First-principles data

Q: What does scalar-relativistic CCSD(T) give for the yttrium–lutetium neutral-atom pair in isolation (lowest electronic state found, relative to the separate atoms) (remark: not checked against measurements)?
A: The V(r = 1 Å) is 218.4 eV, the V(r = 1.1 Å) is 139.3 eV, the V(r = 1.2 Å) is 91.13 eV, the V(r = 1.3 Å) is 60.02 eV, the V(r = 1.4 Å) is 39.91 eV and the V(r = 1.5 Å) is 26.69 eV.